Computed values

Task: estimate the rev-vdW-DF2 result for a single Nb adatom on monolayer WS2 (unreacted with the surface) (remark: the same calculation in r2SCAN+rVV10 missed its lab check; the intact adatom is only metastable; the program warned about an electronic state).
Answer: adatom binding energy Eb, free-atom reference (positive = bound) 2.41 eV

Q: What does DFT (r2SCAN) give for C-site Co impurity at the 30-degree Shockley partial dislocation in carbon (C) in Fd-3m (Burgers vector 1/6⟨112⟩, line along ⟨110⟩, glide plane (111), core structure: glide set, with its core atoms paired along the line, one defect per 10.1 Å of line) (remark: not checked against measurements)?
A: The core-site defect level (+1/0) above bulk Ev is 0.67 eV, the core-site defect level (0/-1) above bulk Ev is 2.15 eV, the charge transition level ε(+1/0) in the bulk, relative to the VBM is 1.60 eV, the charge transition level ε(0/-1) in the bulk, relative to the VBM is 2.96 eV and the charge transition level ε(-1/-2) in the bulk, relative to the VBM is 4.20 eV.

Q: What does r²SCAN+rVV10 give for the band of the bend of OH bonded to Si (mixed with the Si-O stretch of OH bonded to Si; motion of the slab's own bonds; 5 modes per cell) at the reacting site after the step O-SiMe3* + Al2Me6 → O-Al2Me5* + SiMe4 (earlier: SiMe3(NMe2) binds at O-H and loses NMe2 as HNMe2) on α-cristobalite SiO2(101) slab bearing 4.9 single silanols (≡Si-OH) per square nanometer of surface (1.6 nm² cell) (remark: such values missed their lab check in r2SCAN+rVV10; the product may have lower forms)?
A: The harmonic freq. (intensity-weighted avg.) is 879 cm⁻¹.

Task: estimate the RPBE on rescaled r²SCAN geometries result for boron trapped by the aluminum vacancy in Mo3Al in Pm-3n (B next to 12 Mo, including the vacancy's formation, B taken from α-rhombohedral B, removed Al referred to the pure element) (remark: not checked against measurements).
Answer: solution energy E_sol excluding zero-point energy 1.77 eV

Q: What does harmonic transition-state theory on RPBE//rev-vdW-DF2 give for the dissociation of adsorbed N2H4 into adsorbed NH2NH and H on F-precovered Ru(0001) (11.8 F atoms per nm²) (1.02 nm² cell) (remark: the barrier may be too high, as the path starts above the reactants' lowest state; any barrier to entering the layer is left out)?
A: The log10 of the probability of reaction per impinging gas molecule at 300 °C, provided the layer does not block it is -9.2.

Q: What does rev-vdW-DF2 give for an ordered monolayer of the carboxylic acid C9H18O2 (R-COOH → RCOO* + H*, R = octyl, H* on a surface anion) on clean monoclinic ZrO2(001) (3.73 molecules per nm², 1 per cell) (remark: this kind of calculation missed its lab check; such changes were mostly too negative; the surface may rebuild to a lower form; includes a rearrangement of the surface)?
A: The work function change upon coating (vacuum level shift, no band bending) is -1.66 eV.

Q: What does r²SCAN + Landauer transport give for Zn solute at the Σ5 (310)[001] STGB in bcc Mo (substituting for Mo, 6.37 solute atoms per nm²) (remark: this method missed its lab check on pure metals' clean boundaries; the solute changed the boundary's structure; may not be converged)?
A: The additional specific resistance due to the solute is 0.613 fΩ m², the area-normalized resistance is 1.28 fΩ m², the electron reflection coefficient R (mean) is 61.1 % and the Landauer conductance per unit cross-sectional area is 0.4772 ×10¹⁵ S/m².

Task: estimate the hybrid DFT (HSE06) result for As substituting for Si next to a Si-on-C antisite (As_Si–Si_C) in 4H-carborundum (4H polytype, charge 0, spin 1/2, on the hexagonal site of C and the quasi-cubic site of Si, about Cs symmetry, nucleus: As with 3 C at 1.97 to 1.98 Å and 1 Si at 2.21 Å, part of the defect and with the most spin) (remark: this charge is never the stable one; the isotropic part lacks core polarization; in a test radical the isotropic part was over 25% off the all-electron value).
Answer: smallest-magnitude principal value of the ⁷⁵As hyperfine tensor 1361 MHz, ⁷⁵As A-tensor principal value (second largest in magnitude) 1362 MHz and principal HFCC A(⁷⁵As), greatest in magnitude 1491 MHz

Q: What does DD-RSH-CAM give for Bi substituting for Cd (Bi_Cd) in wurtzite cadmium(II) selenide?
A: The minimum Bi–Se interatomic distance in charge state +2 is 2.70 Å, the magnitude of the Bi displacement from its lattice site for defect charge +2 is 0.03 Å, the minimum Bi–Se interatomic distance in charge state +1 is 2.77 Å and the magnitude of the Bi displacement from its lattice site for defect charge +1 is 0.03 Å.

Task: estimate the r²SCAN on HSE06 geometries result for Ru substituting for In (Ru_In) in bixbyite indium sesquioxide (charge +1, spin 1, on the In site with 6 O at a mean 2.18 Å, about Ci symmetry, nucleus: In with 6 O at 2.13 to 2.25 Å, 3.35 Å from the atom with the most spin, mean of 2 alike) (remark: the isotropic part lacks core polarization).
Answer: Fermi contact hyperfine parameter a of ¹¹⁵In -10.8 MHz and anisotropic ¹¹⁵In hyperfine interaction constant b (A∥ = a + 2b) 0.63 MHz

Q: What does DFT (r2SCAN) give for P on N's site next to interstitial F in wurtzite GaN in P63mc (charge -1, Cs symmetry, local vibrational mode: the 5th highest of 9, mostly of atoms other than the defect's F, in a phonon gap) (remark: its lab check passed, but had no case like this; the structure may be metastable in r2SCAN)?
A: The harmonic frequency ω is 451 cm⁻¹.

Task: estimate the rev-vdW-DF2 result for the transfer of one chlorine atom from CoCl2* to the surface, leaving CoCl*, on CoAl(110) (Al/Co-terminated, 3.3 preadsorbed CH3CH(CH2)CH3/nm²) (0.91 nm² cell) (remark: this method missed its lab check on clean surfaces' barriers; the saddle has no imaginary mode on a rigid slab; the barrier may be too low, as DFT didn't follow the whole path).
Answer: activation barrier relative to the adsorbed reactant 0.22 eV, activation energy of the reverse reaction from the separately adsorbed products 1.26 eV and ETS relative to the gas-phase reactant -2.79 eV